DFT results

When the TlCdInBr₆ (112̄0) surface (space group #149) (thickness t = 14.0 Å) is calculated with SG4, the ionization potential (IP) is 6.84 eV.

When the ordered Ga₀.₂Al₀.₈P₀.₂As₀.₈ (010) surface (space group #8) (thickness t = 4.0 Å) is calculated with r2SCAN, the ionization potential (IP) is 5.92 eV.

When the (001) surface of Sr2CrN3 (space group P-1) (6.0 Å film) is calculated with HSE06, the ionization potential (IP) is 3.89 eV.

When the CuNiO₂ (100) surface (space group #12) (thickness t = 4.8 Å) is calculated with HSE06 (remark: doubtful: this k-mesh is coarse for a metal), the ionization potential (IP) is 6.02 eV.

When an ultrathin sheet of Sn₄PtS₁₀ (space group #12) (1-layer-thick film) is calculated with rev-vdW-DF2, the ionization potential (IP) is 6.59 eV.

When the InAl₂AsSb₂ (010) surface (space group #44) (thickness t = 12.9 Å) is calculated with r²SCAN+rVV10, the ionization potential (IP) is 5.16 eV.

We ran PBEsol on the (10-11) surface of Y2Se3 (space group R-3c) (11.7 Å film) and found that its ionization potential (IP) is 5.50 eV.

We ran WC on the MgHfO₃ (101̄1) surface (space group #148) (thickness t = 8.7 Å) and found that its ionization potential (IP) is 6.18 eV.

When the ordered SrSe₀.₈Te₀.₂ (001) surface (space group #87) (thickness t = 6.3 Å) is calculated with BEEF-vdW, the ionization potential (IP) is 4.85 eV.

We ran HISS+SOC on the ordered Mg₀.₄Cd₀.₆S (010) surface (space group #44) (thickness t = 10.2 Å) and found that its ionization potential (IP) is 6.86 eV.

When an ultrathin sheet of GeTe is calculated with HSE06 (remark: doubtful), the ionization potential (IP) is 5.81 eV.

We ran HISS+SOC on the (110) surface of Cs2RbScF6 (space group Fm-3m) (9.9 Å film) and found that its ionization potential (IP) is 9.49 eV.

When the MgCd₂S₃ (001) surface (space group #71) (thickness t = 11.3 Å) is calculated with rev-vdW-DF2, the ionization potential (IP) is 5.64 eV.

We ran LDA on the K₂PdS₂ (100) surface (space group #55) (thickness t = 13.6 Å) and found that its ionization potential (IP) is 3.80 eV.

We ran r2SCAN on the Y₂CrMnO₆ (010) surface (space group #14) (thickness t = 5.6 Å) (remark: not the ground state) and found that its ionization potential (IP) is 4.61 eV.

When the SrW₂O₆ (010) surface (space group #12) (thickness t = 8.8 Å) is calculated with HSE06, the ionization potential (IP) is 6.65 eV.

When a sheet of YHBrI (space group P-3m1) (2 layers) is calculated with rVV10, the ionization potential (IP) is 6.31 eV.

When an ultrathin sheet of AcTlI is calculated with PBEsol, the ionization potential (IP) is 3.96 eV.

When the BaSe₃ (001) surface (space group #63) (thickness t = 14.6 Å) is calculated with LDA, the ionization potential (IP) is 4.59 eV.

When the ordered K₀.₂Na₀.₈I (100) surface (space group #71) (thickness t = 4.6 Å) is calculated with r²SCAN+D3(BJ)-ATM, the ionization potential (IP) is 5.92 eV.

We ran r2SCAN on the CdS (112̄0) surface (space group #160) (thickness t = 4.1 Å) and found that its ionization potential (IP) is 6.29 eV. In the lab, CdS (phase not stated) shows an ionisation energy of 7.26 eV (photothreshold).

We ran LDA on the Al₂O₃ (101̄0) surface (space group #194) (thickness t = 7.8 Å) and found that its ionization potential (IP) is 6.59 eV.

When the (10-10) surface of CdSn3Se4 (space group R-3m) (3.6 Å film) is calculated with PBEsol, the ionization potential (IP) is 4.53 eV.

When Ge_{Sn} in a sheet of SnPtO₄ (Ge doping level: 25%) is calculated with SCAN, the ionization potential (IP) is 7.74 eV.

When the YInSe₃ (010) surface (space group #11) (thickness t = 6.2 Å) is calculated with HSE12, the ionization potential (IP) is 5.83 eV.

When an ultrathin sheet of GaSBr (space group #31) (2L) is calculated with LDA, the ionization potential (IP) is 6.27 eV.

When the Hg₃SeTe₂ (100) surface (space group #119) (thickness t = 4.5 Å) is calculated with PBEsol+D3, the ionization potential (IP) is 5.01 eV.

We ran GAM on the Ni₂PtF₈ (001) surface (space group #12) (thickness t = 12.5 Å) (remark: not the ground state) and found that its ionization potential (IP) is 6.96 eV.

When the ordered In₀.₂Ga₀.₂Al₀.₆As (010) surface (space group #8) (thickness t = 8.1 Å) is calculated with r2SCAN, the ionization potential (IP) is 5.48 eV.

We ran PBEsol on the BaMoO₄ (001) surface (space group #11) (thickness t = 14.9 Å) and found that its ionization potential (IP) is 5.66 eV.

When a (010) film of LaPTe (about 8 Å thick (on the ordered crystal's own axes)) is calculated with HSE06, the ionization potential (IP) is 4.54 eV.

We ran LAK on the perite PbBiO₂Cl (110) surface (thickness t = 20.4 Å) and found that its ionization potential (IP) is 5.54 eV.